formula & space group & theory & bulk modulus B [GPa] \\
\hline
Lu1 Pt1 Sn1 & P-62m, #189 & DFT (r2SCAN) & 126 \\